DFT results

Compound	Space group	System	Theory	Remark	Result	expt.
rutile-type ZrO2	P42/mnm	-	PBEsol	-	elastic constant C33 459.4 GPa; elastic constant C44 94.15 GPa; Poisson's ratio (Voigt–Reuss–Hill average) 0.304	ZrO2 (phase not stated): Poisson's ratio 0.31 (298 K)
Mg2YbSb2	P-3m1, #164	-	r2SCAN	-	elastic constant C33 79.55 GPa; elastic constant C44 33.65 GPa; Poisson's ratio (Voigt–Reuss–Hill average) 0.219; vL (polycrystal) 3.998 km s⁻¹; speed of sound (shear waves, polycrystal) 2.397 km s⁻¹; elastic-constant Debye temperature TD 260.0 K	-
rutile germanium(IV) oxide	P4_2/mnm, #136	-	PBEsol	-	elastic constant C33 535.8 GPa; elastic constant C44 141.8 GPa; Poisson's ratio (Voigt–Reuss–Hill average) 0.258; vL (polycrystal) 8.124 km s⁻¹; speed of sound (shear waves, polycrystal) 4.638 km s⁻¹; elastic-constant Debye temperature TD 726.4 K	C33 599.4 GPa (rutile structure, 298 K), C44 161.5 GPa (rutile structure, 298 K), Poisson's ratio 0.256 (rutile, 293 K, Hill average of single-crystal elastic constants, ultrasonic pulse), longitudinal speed of sound 8.56 km/s (rutile, 298 K), transverse speed of sound 4.9 km/s (rutile, 298 K), Debye temperature 870 K (tetragonal)
Ti3Mo3C2N4	P-3m1	-	PBEsol	-	elastic constant C33 681.5 GPa; elastic constant C44 143.1 GPa; Poisson's ratio (Voigt–Reuss–Hill average) 0.280; vL (polycrystal) 8.592 km s⁻¹; speed of sound (shear waves, polycrystal) 4.750 km s⁻¹; elastic-constant Debye temperature TD 732.5 K	-
MgCdTe2	P3m1, #156	-	PBE	-	elastic constant C33 59.03 GPa; elastic constant C44 10.52 GPa; Poisson's ratio (Voigt–Reuss–Hill average) 0.340; vL (polycrystal) 3.336 km s⁻¹; speed of sound (shear waves, polycrystal) 1.644 km s⁻¹; elastic-constant Debye temperature TD 167.4 K	-
AlIn2As3	I-4m2, #119	at the lattice parameters of In2AlP3	PBE	-	elastic constant C33 111.5 GPa; elastic constant C44 38.25 GPa; Poisson's ratio (Voigt–Reuss–Hill average) 0.357; vL (polycrystal) 4.840 km s⁻¹; speed of sound (shear waves, polycrystal) 2.283 km s⁻¹; elastic-constant Debye temperature TD 263.8 K	-
Hf2ZnMgO6	R3, #146	-	PBEsol	-	elastic constant C33 225.6 GPa; elastic constant C44 49.53 GPa; Poisson's ratio (Voigt–Reuss–Hill average) 0.331; vL (polycrystal) 5.559 km s⁻¹; speed of sound (shear waves, polycrystal) 2.797 km s⁻¹; elastic-constant Debye temperature TD 414.4 K	-
BAlP2	P-4m2, #115	-	r2SCAN	-	elastic constant C33 247.7 GPa; elastic constant C44 96.09 GPa	-
ScCu2N2I	I-4m2, #119	-	BLYP	-	elastic constant C33 141.3 GPa; elastic constant C44 19.73 GPa	-
AlN (aluminium nitride)	-	-	PBEsol	-	elastic constant C33 353.2 GPa; elastic constant C44 111.1 GPa; Poisson's ratio (Voigt–Reuss–Hill average) 0.252; Vickers hardness HV from an empirical formula 17.98 GPa; vL (polycrystal) 10.51 km s⁻¹; speed of sound (shear waves, polycrystal) 6.050 km s⁻¹	C33 395 GPa (wurtzite), C44 120 GPa (wurtzite, 300 K), Poisson's ratio 0.24 (ceramic, 298 K, hot-pressed), Vickers hardness 12 GPa (wurtzite, ceramic, 298 K), longitudinal speed of sound 10127 m/s (wurtzite), transverse speed of sound 6280 m/s (ceramic)
BAlAsBi	P3m1, #156	-	PBE+D4	-	elastic constant C33 182.6 GPa; elastic constant C44 34.57 GPa; Poisson's ratio (Voigt–Reuss–Hill average) 0.225; vL (polycrystal) 4.730 km s⁻¹; speed of sound (shear waves, polycrystal) 2.816 km s⁻¹; elastic-constant Debye temperature TD 331.9 K	-
LaYO3 (lanthanum yttriate)	P3m1, #156	-	PBEsol	-	elastic constant C33 151.8 GPa; elastic constant C44 72.03 GPa; Poisson's ratio (Voigt–Reuss–Hill average) 0.363; vL (polycrystal) 5.457 km s⁻¹; speed of sound (shear waves, polycrystal) 2.528 km s⁻¹; elastic-constant Debye temperature TD 346.6 K	-
Zn6S4SeTe	P3m1	-	PBEsol	-	elastic constant C33 131.3 GPa; elastic constant C44 25.48 GPa; Poisson's ratio (Voigt–Reuss–Hill average) 0.306; vL (polycrystal) 4.809 km s⁻¹; speed of sound (shear waves, polycrystal) 2.543 km s⁻¹; elastic-constant Debye temperature TD 306.4 K	-
Ga2O3 (gallium sesquioxide)	R-3, #148	-	PBEsol	-	elastic constant C33 251.8 GPa; elastic constant C44 61.78 GPa; Poisson's ratio (Voigt–Reuss–Hill average) 0.288; vL (polycrystal) 6.898 km s⁻¹; speed of sound (shear waves, polycrystal) 3.763 km s⁻¹; elastic-constant Debye temperature TD 576.6 K	Ga2O3 (C2/m): Debye temperature 738 K; Ga2O3 (β, C2/m): Poisson's ratio 0.295 (single crystal)
Zr2SSe3	P3m1, #156	-	GFN1-xTB (tight binding)	doubtful: it relaxed to a cell whose proportions differ from the given one's by over 8%	elastic constant C33 67.49 GPa; elastic constant C44 4.98 GPa; Poisson's ratio (Voigt–Reuss–Hill average) 0.357	-
CdSrF4	R-3m, #166	-	PBE	-	elastic constant C33 110.2 GPa; elastic constant C44 35.97 GPa; Poisson's ratio (Voigt–Reuss–Hill average) 0.343; vL (polycrystal) 4.819 km s⁻¹; speed of sound (shear waves, polycrystal) 2.354 km s⁻¹; elastic-constant Debye temperature TD 316.7 K	-